crystal & symmetry & system & method & result \\
\hline
rhodium selenide Rh$_{2}$Se & Fm$\bar{3}$m, no. 225 & - & DFT (r2SCAN) & density 9.91 g/cm³; cohesive energy 4.58 eV/atom; states at Fermi level 0.851 per eV per atom \\
Ge$_{2}$AsS$_{2}$ & C2/m, no. 12 & - & vdW-DF-cx & volume 21.8 Å³/atom \\
ThMgSbN & P4/nmm, no. 129 & - & DFT (r2SCAN) & bulk modulus 71 GPa \\
beryllium hafnium nitride BeHfN$_{2}$ & P3m1, no. 156 & - & DFT (r2SCAN) & density 8.61 g/cm³; cohesive energy 6.38 eV/atom \\
Y3Cd2Ga4Si2 & P-3m1 & - & DFT (r2SCAN) & formation energy -0.52 eV/atom \\
Ni-Rh-Pt-Ag compound Ni$_{3}$Rh$_{2}$Pt$_{4}$Ag$_{2}$ & R$\bar{3}$m, no. 166 & - & DFT (r2SCAN) & bulk modulus 201 GPa \\
osmium germanide OsGe$_{2}$ & C2/m, no. 12 & - & DFT (LDA) & shear modulus 117 GPa; Young's modulus 292 GPa \\
Hf$_{2}$ZnGe$_{3}$Se & P4/nmm, no. 129 & - & DFT (r2SCAN) & bulk modulus 117 GPa \\
K$_{3}$SrTeBr$_{3}$ & P4/mmm, no. 123 & - & r²SCAN+rVV10 & density 3.33 g/cm³; energy above competing phases 28 meV/atom; cohesive energy 3.42 eV/atom \\
Li2Ca6Mg3ZrS12 & C2/m & (132) surface & DFT (r2SCAN) & ionization potential 5.36 eV \\
Si$_{3}$O$_{3}$(PO$_{4}$)$_{2}$ (010) surface & P1, no. 1 & - & r²SCAN+rVV10 & surface energy 1.32 J/m2 \\
Ni-Pt compound Ni$_{2}$Pt & P2$_{1}$/m, no. 11 & - & DFT (r2SCAN) & density 13.88 g/cm³; energy above competing phases 26 meV/atom; cohesive energy 5.07 eV/atom; states at Fermi level 0.79 per eV per atom \\